At the r2SCAN meta-GGA level, amorphous Al$_{0.49}$Zr$_{0.31}$Hf$_{0.2}$O$_{x}$N$_{y}$ (N/(N+O) = 0.28) (remark: a learned potential made the glass) shows a dielectric constant κ (static) of 17.5. According to r2SCAN meta-GGA, amorphous Ge$_{24}$In$_{19}$Te$_{57}$ (remark: a learned potential made the glass) has a dielectric constant κ (static) of 26.4. At the r2SCAN meta-GGA level, amorphous Ge$_{27}$S$_{20}$Sb$_{13}$Se$_{40}$ (remark: a learned potential made the glass) shows a dielectric constant κ (static) of 13.7. According to r2SCAN meta-GGA, amorphous Ge46Si17Se27Te10 (remark: a learned potential made the glass) has a dielectric constant κ (static) of 17.2. According to r2SCAN meta-GGA, amorphous Ge$_{43}$S$_{57}$ (remark: a learned potential made the glass) has a dielectric constant κ (static) of 12.4. According to r2SCAN meta-GGA, amorphous Zr$_{0.71}$Hf$_{0.29}$O$_{x}$N$_{y}$ (N/(N+O) = 0.37) (remark: a learned potential made the glass) has a dielectric constant κ (static) of 28.1. According to r2SCAN meta-GGA, amorphous Si$_{0.36}$Ba$_{0.28}$B$_{0.26}$La$_{0.1}$O$_{1.54}$ (remark: a learned potential made the glass) has a dielectric constant κ (static) of 8.99. According to r2SCAN meta-GGA, amorphous Hf65Al27Si8 oxide (remark: a learned potential made the glass) has a dielectric constant κ (static) of 14.2. At the r2SCAN meta-GGA level, amorphous Sn49Zn44In7 oxide (remark: a learned potential made the glass) shows a dielectric constant κ (static) of 15.4. According to r2SCAN meta-GGA, amorphous La$_{0.41}$Si$_{0.25}$Ti$_{0.25}$Zr$_{0.09}$O$_{1.795}$ (remark: a learned potential made the glass) has a dielectric constant κ (static) of 18.6. According to r2SCAN meta-GGA, amorphous Ga54In26Zn20 oxide (remark: a learned potential made the glass) has a dielectric constant κ (static) of 13.1. According to r2SCAN meta-GGA, amorphous Sn$_{0.62}$Al$_{0.25}$Ga$_{0.08}$Zr$_{0.05}$O$_{1.835}$ (remark: a learned potential made the glass) has a dielectric constant κ (static) of 14.2.